Simulation summary

crystal & case & theory & distance from the K atom to its nearest neighbour, As (charge -2) [Å] & displacement of the K atom from the lattice site (charge -2) [Å] \\
\hline
zinc-blende aluminum arsenide & potassium-on-aluminum substitution & DD-RSH-CAM & 2.82 & 1.00 \\